Calculated properties

Compound & Symmetry & Theory & Result \\
\hline
cubic Mg$_{3}$ZnO$_{4}$ & No. 221 & harmonic phonons in HSE06 (as a correction to r2SCAN's) & mean phonon frequency by HSE06 365 cm⁻¹; zero-point energy by HSE06 67.9 meV per atom; lowest phonon among the waves that double the cell (negative if imaginary) by HSE06 144 cm⁻¹; top of the phonon spectrum by HSE06 672 cm⁻¹; root-mean-square displacement of Zn along one axis at 0 K by HSE06 0.03885 Å \\
rhombohedral GaGeO$_{2}$ & No. 160 & r2SCAN meta-GGA & volume 12.2 Å³ per atom \\